Task: estimate the PBEsol ΔSCF on r²SCAN+rVV10 geometries result for a C atom (in CH3; bonded to 3 H, and to Si of the surface) of reacted AlMe2Cl (split into CH3AlCl (on O) and CH3 (on Si)) on dried amorphous SiO2, with strained, exposed Si and 1.4 free OH per nm² (coverage 0.69 per nm²) (remark: not checked against measurements; one small patch, and a learned potential made the glass; the surface is metastable, as it has a lower form; other products may be lower).
Answer: C 1s binding energy shift relative to C bonded to 3 H and Al in gas-phase AlMe2Cl 0.55 eV